Calculated properties

Within HSE06, a (001)-oriented surface of monoclinic Ti$_{2}$PbO$_{6}$ (C2/m) (terminated by O over Ti, from the bulk band edges) is found to have a VBM depth below vacuum of 8.14 eV. A (001)-oriented surface of triclinic Fe$_{2}$Rb$_{4}$S$_{5}$ (P-1) (terminated by S over Rb, from the bulk band edges) was studied in r2SCAN+rVV10, where its VBM depth below vacuum equals 3.81 eV. Within r2SCAN+rVV10, a (10-1)-oriented surface of monoclinic AlSr$_{2}$GeP (P2$_{1}$/m) (terminated by Ge over Sr, from the bulk band edges) is found to have a VBM depth below vacuum of 3.14 eV. A (010)-oriented surface of triclinic copper(II) selenite (CuSeO$_{3}$) (P-1) (terminated by O over O and Cu, from the bulk band edges) was studied in r2SCAN, where its VBM depth below vacuum equals 6.31 eV.